Calculated properties

Compound & Space group & Case & Functional & Remark & Result \\
\hline
HfPtNiAl & F-43m, no. 216 & - & r2SCAN meta-GGA & - & volume 15.3 Å³ per atom \\
YLaIrZn & F-43m, no. 216 & - & MACE-MPA-0 (machine-learned potential) & - & volume 22.9 Å³ per atom \\
Sr2SiSe5 & Cm & on the lattice of Ba2SiSe5 & GGA-PBEsol & without LO-TO splitting & top optical phonon 443 cm⁻¹ \\
ordered Cd$_{0.5}$Hg$_{0.25}$Zn$_{0.25}$Se$_{0.75}$S$_{0.25}$ & Pmm2, no. 25 & - & HSE06 hybrid DFT & - & volume 26.6 Å³ per atom \\
LaZr$_2$Zn & P4/mmm, no. 123 & - & AM05 & - & density of states within about 0.2 eV of the Fermi level 0.663 states/eV per atom; mean Fermi velocity 3.282 10⁵ m/s \\
CoPt$_2$ & Immm, no. 71 & - & HSE06 hybrid DFT & doubtful: the run may have ended in a false, metastable or unconverged electronic or spin state; without LO-TO splitting & top optical phonon 221 cm⁻¹ \\
Fr4AuBr3 & Cmmm & - & r2SCAN+SOC & - & hole mass (harmonic mean over directions) 1.583 m_e \\
Sr$_2$TeI$_2$ & P-3m1, no. 164 & - & HSE06+D3 & - & calculated smallest direct gap 4.102 eV \\